DFT-r2SCAN predicts that an In atom (bonded to 6 O; 2.65 Å from the defect) at interstitial H (charge +1; as a hydroxyl; nearest metals Zn at 2.4 Å, In at 2.6 Å, In at 2.7 Å, Zn at 2.8 Å and Ga at 2.9 Å) in amorphous In-Ga-Zn oxide (In:Ga:Zn = 2:2:1) (remark: such values missed their lab check, which had only other elements; a learned potential made the glass) has a ¹¹⁵In quadrupolar coupling constant C_Q of -244 MHz and an EFG asymmetry parameter η of 0.52.
transition-state theory on r2SCAN+rVV10 gives bis(cyclopentadienyl)dihydridomolybdenum adsorbed on a full inhibitor layer of bis(dimethylamino)dimethylsilane (bound by SiMe2(NMe2)2 → SiC4H12N* + C2H6N*; 1.1 per nm²) on bare TiN(100) slab (supercell area 1.78 nm², p_gas = 10 Pa) (remark: not checked against measurements; its electronic state is in doubt; with estimated vibrations) a log10(θ) at adsorption-desorption equilibrium for the intact molecule, 250 °C, reactions ignored of -7.1.
r2SCAN+rVV10//rev-vdW-DF2 gives the reaction SiN(C(CH3)(NCH3))(CH3)* → Me-amd* + Si* on Si-terminated IrSi(011) (axes b < a < c) (Me-amd: N,N'-dimethylacetamidinate) (remark: not checked against measurements) a surface reaction energy ΔE, each adsorbate in its own cell of 0.33 eV.
r2SCAN+rVV10 gives the reaction SiH3* + H* → SiH2* + H2(g) (elimination from an adsorbed fragment; the group's H leaves with the other site's H) at two neighbouring atoms of a step's edge (Si-SiH3 and Si-H) on otherwise H-covered Si(001)-(2×1) with SB steps (nonrebonded) (4.73 nm² supercell) (remark: other bonds change too; the path's product lies well above the lowest) a ZPE(separated products) − ZPE(initial state) of -0.14 eV.
scalar-relativistic CCSD(T) predicts that an isolated system of one neutral chromium atom and one neutral lanthanum atom (lowest-energy state found, with respect to the isolated atoms) (remark: not checked against measurements) has a two-body interaction energy at 0.9 Å separation of 240.7 eV, a two-body interaction energy at 1 Å separation of 146.9 eV, a two-body interaction energy at 1.1 Å separation of 91.80 eV, a two-body interaction energy at 1.2 Å separation of 58.18 eV, a two-body interaction energy at 1.3 Å separation of 36.15 eV and a two-body interaction energy at 1.4 Å separation of 22.27 eV.
ωB97M-V//ωB97X-D3(BJ) predicts that the gas-phase dissociation ZnMe(NHMe)⁺ → Zn(NHMe)⁺ + CH3 (remark: not checked against measurements; a ground state's spin is unsure) has an energy change on dissociation at 0 K of 3.16 eV.
RPBE//r2SCAN+rVV10 gives the reaction O(surface) + 2 HF(g) → 2 F(surface) + H2O(g) on α-cristobalite SiO2(101) (initially 4.9 F/nm²) after 0.6 (O → 2 F) exchanges per nm² (1.63 nm² supercell) (remark: not checked against measurements) a ΔEr averaged over coverage from 0 to this value of -0.63 eV.
PBE0-D3(BJ)//ωB97X-D3(BJ) gives the product complex of the gas-phase ligand exchange HfF4 + TiCl4 → HfClF3 + TiCl3F (singlet) (remark: not checked against measurements) an enthalpy relative to the separated reactants at 298 K of -48.9 kJ/mol.